Simulation summary

crystal  system  functional  remark  result
dangling bond on a Si atom bound to one other Si and two O atoms in the vicinity of the SiO2 interface on (110) Si0.75Ge0.25 pseudomorphic to Si  1.4 Å into the amorphous SiO2 from interface 1, total charge 0, reaction: Si-H + HF → Si-F + H2  r²SCAN+rVV10  one path at one site in one model; not checked against measurements  initial-state energy relative to the isolated neutral passivated site and gas-phase HF -0.53 eV; transition state (TS) energy with the non-interacting neutral passivated defect and HF gas molecule as the reference 0.92 eV; reaction energy for infinitely separated reactants and products -1.58 eV
(001) silicon with a Si4O5N2 overlayer  Si dangling bond (backed by three Si, a centre of the Pb family) near the interface, 0.9 Å into the Si from interface 1, total charge 0, reaction: Si-H + HF → Si-F + H2  r²SCAN  one path at one site in one model; the reactants have a lower arrangement; not checked against measurements  initial-state energy relative to the isolated neutral passivated site and gas-phase HF 0.51 eV
Ga DB (As_2O back-bonded) near Al2O3/In0.5Ga0.5As(001) with cation termination  0.5 Å into the In0.5Ga0.5As from interface 2, the lower cation-terminated (001) face of In0.5Ga0.5As against Al2O3, total charge 0, reaction: Ga-H + HF → Ga-F + H2  HISS  one path at one site in one model; not checked against measurements  initial-state energy relative to the isolated neutral passivated site and gas-phase HF -0.17 eV; transition state (TS) energy with the non-interacting neutral passivated defect and HF gas molecule as the reference 0.01 eV; final-state energy relative to the isolated neutral passivated site and gas-phase HF -0.86 eV; reaction energy for infinitely separated reactants and products -1.02 eV
Ge dangling bond back-bonded to three Ge atoms near the GeO2/Ge(001) interface  0.9 Å into the Ge from interface 1, total charge 0, reaction: Ge-H + HF → Ge-F + H2  r²SCAN  one path at one site in one model; not checked against measurements  initial-state energy relative to the isolated neutral passivated site and gas-phase HF -0.25 eV; transition state (TS) energy with the non-interacting neutral passivated defect and HF gas molecule as the reference 1.46 eV; final-state energy relative to the isolated neutral passivated site and gas-phase HF 0.04 eV; reaction energy for infinitely separated reactants and products -0.05 eV
threefold-coordinated Si atom (O_3≡Si•) near the interface of SiO2 on polar 4H-SiC faces  4.6 Å into the amorphous SiO2 from interface 1, the Si face, (0001), of 4H-SiC against SiO2, total charge 0, reaction: Si-H + HF → Si-F + H2  HISS  one path at one site in one model; not checked against measurements  initial-state energy relative to the isolated neutral passivated site and gas-phase HF -0.20 eV; transition state (TS) energy with the non-interacting neutral passivated defect and HF gas molecule as the reference 1.61 eV; final-state energy relative to the isolated neutral passivated site and gas-phase HF -1.25 eV; reaction energy for infinitely separated reactants and products -1.30 eV
a Si dangling bond (backed by three N) near the interface of Si3N4 on the polar faces of GaN  5.1 Å into the amorphous Si3N4 from interface 2, the N face, (000-1), of GaN against Si3N4, total charge 0, reaction: Si-H + HF → Si-F + H2  r²SCAN  one path at one site in one model; not checked against measurements  initial-state energy relative to the isolated neutral passivated site and gas-phase HF 0.02 eV; transition state (TS) energy with the non-interacting neutral passivated defect and HF gas molecule as the reference 1.71 eV; final-state energy relative to the isolated neutral passivated site and gas-phase HF 1.02 eV; reaction energy for infinitely separated reactants and products -1.32 eV
a Si dangling bond (backed by two O and one Si) near the interface of SiO2 on Si(110)  1.4 Å into the amorphous SiO2 from interface 1, total charge 0, reaction: Si-H + HF → Si-F + H2  HSE06  one path at one site in one model; not checked against measurements  initial-state energy relative to the isolated neutral passivated site and gas-phase HF -0.21 eV; transition state (TS) energy with the non-interacting neutral passivated defect and HF gas molecule as the reference 1.34 eV; reaction energy for infinitely separated reactants and products -1.30 eV
dangling bond on a silicon atom with two Si and one O nearest neighbors, in the vicinity of the interface of the Si(001)/SiO2/HfO2 stack  0.5 Å into the Si from interface 4, the lower (001) face of Si against SiO2, total charge 0, reaction: among the atoms of Si-H + HF, a step that breaks Si-H, O-H and Hf-F and forms Si-F, Hf-H and H-H  r²SCAN  one path at one site in one model; the start differs between HSE06 and r2SCAN; not checked against measurements  initial-state energy relative to the isolated neutral passivated site and gas-phase HF -0.58 eV